First-principles data

Crystal, Symmetry, Case, Functional, Remark, Result
triclinic Cu1 K4 P2 S8, P-1, -, HSE06, -, largest single-site spin moment (m_max) 0.447 μB
tetragonal Na1 Nb1 Rb2 Se4, I-42m, -, PBEsol, -, ΔH_f -1.02 eV per atom
orthorhombic ordered AlP0.2As0.2Sb0.6, Imm2, at p = 2 GPa, PBEsol, -, min. optical phonon freq. at Γ (imag. as negative) 48.25 cm^-1
In2Ga4PAs5, Pmm2, -1.2% uniaxial strain along [001], LDA, -, mean atomic volume 23.4 Å³ per atom
rhombohedral Mo1 Se6 Ti1 V2, R3, -, PBEsol, doubtful, mean density of states in a window of roughly ±0.2 eV centred on E_F 0.646 states/eV per atom; spin polarisation of the electronic states near the Fermi level 34.63 %; largest single-site spin moment (m_max) 1.367 μB
tetragonal Au1 Cd3 Pt2, P4/mmm, -, MS0, -, mean atomic volume 17.2 Å³ per atom
CaIn4Zn2, I4/mmm, -, MACE-MPA-0 (machine-learned potential), -, ΔH_f -0.12 eV per atom
Sn2Si7Ge, Cm, -, r2SCAN, -, ΔH_f 0.09 eV per atom
tetragonal Cr1 Ta3, P4/mmm, (100) in-plane biaxial strain of +2%, LDA, without LO-TO splitting, highest optical phonon frequency at Γ 259 cm^-1
tetragonal Ge2 Rh1, I4/mcm, -, optB88-vdW, -, "elastic constant C33 219.5 GPa; elastic constant C44 24.86 GPa; Poisson's ratio (Voigt–Reuss–Hill average) 0.329; speed of sound (longitudinal, polycrystalline) 4.687 km s⁻¹; speed of sound (shear waves, polycrystal) 2.365 km s⁻¹; Debye temperature derived from elastic moduli 308.5 K"
Li2CdSiSe3Te, Cm, -, DD-RSH-CAM+SOC, -, theoretical E_gap 2.75 eV
cubic Be1 Te1, F-43m, -, r2SCAN, -, mean atomic volume 22.6 Å³ per atom
tetragonal Mn1 Rb2 S4 Sn1, I-42m, -, r²SCANh, -, largest single-site spin moment (m_max) 4.495 μB
tetragonal As2 Co2 Zr1, I4/mmm, at the lattice parameters of ZrCo2P2, HSE06, -, mean density of states in a window of roughly ±0.2 eV centred on E_F 0.210 states/eV per atom; spin polarisation of the electronic states near the Fermi level -25.91 %; largest single-site spin moment (m_max) 0.842 μB
AgGaGeSe4, I-4, +2.4% uniaxial strain along [100], SCAN+rVV10, -, mean atomic volume 25.0 Å³ per atom
tetragonal Co5 Ta1 Ti4, P4/mmm, -, r2SCAN, -, mean density of states in a window of roughly ±0.2 eV centred on E_F 0.692 states/eV per atom; spin polarisation of the electronic states near the Fermi level 36.58 %; largest single-site spin moment (m_max) 1.269 μB
tetragonal As2 Cd1 Sn1, P-4m2, (001) in-plane biaxial strain of -1.2%, r2SCAN, -, relative change in the (001) interplanar spacing 1.317 %
1T-VSe2, -, uniaxial strain ε = +2% along [0001], rVV10, without LO-TO splitting, highest optical phonon frequency at Γ 311 cm^-1
triclinic Cd1 In2 S1 Se2 Te1, P1, -, r2SCAN, -, average electron effective mass 0.16 m_0
CdI2-type SiS2, -, uniaxial strain ε = +1% along [11-20], HSE06+D3, -, min. optical phonon freq. at Γ (imag. as negative) 240.0 cm^-1
orthorhombic Al2 Cd3 In1 Y6, Immm, -, r2SCAN, without LO-TO splitting, highest optical phonon frequency at Γ 236 cm^-1
vacancy-ordered double perovskite Cs2HfBr6, -, -, HISS, -, theoretical minimum direct energy gap 5.055 eV
cubic C1 Fe3 Pd1, Pm-3m, -, AM05+SOC, -, net spin moment 1.53 Bohr magnetons per atom
monoclinic ordered Zn0.5Hg0.5O, C2/c, -, r2SCAN, -, ΔH_f -0.93 eV per atom